According to GW (G0W0 from r2SCAN), Al3TlRbCs3S8 (space group C2) (start: r²SCAN) has a computed band-gap energy of 4.16 eV.
According to r2SCAN+rVV10, Zr3B4Bi2 (space group P-3m1) has a computed band-gap energy of 0.00 eV.
At the HSE06 level, Mg2Be6Te3Se5 (space group Pm) shows a computed band-gap energy of 3.48 eV.
According to r2SCAN+rVV10, anhydrous magnesium sulfate (MgSO4) (space group C2/m) has a computed band-gap energy of 6.39 eV.